DFT results

Formula; Case; Functional; Quadrupole coupling eQVzz/h of ⁶⁷Zn [MHz]; Net spin on the atom (in its Voronoi cell) [electrons]
zinc(II) oxide; Zn vacancy paired with S replacing O (VZn–SO), charge +1, spin 1/2, about C1 symmetry, nucleus: Zn with 3 O at 1.95 to 1.96 Å and 1 S at 2.42 Å, 2.42 Å from the atom with the most spin; PBEsol on HSE06 geometries; 23.2; 0.015
aluminium nitride; Zn replacing Al paired with Si replacing Al (ZnAl–SiAl), charge +1, spin 1/2, about C1 symmetry, nucleus: Zn with 4 N at 1.95 to 2.22 Å, part of the defect, 2.22 Å from the atom with the most spin; r2SCAN on HSE06 geometries; 49.9; 0.055